{"formula": "monoclinic Mg2Rh4SiSn3Y2", "sg": "Cm", "xc": "BEEF-vdW", "remark": "doubtful: it includes the strain energy of another functional's geometry", "formation energy referenced to the P-3m1 phases of MgYRh2Sn2 and MgYRh2Si2 [meV/atom]": 0.511}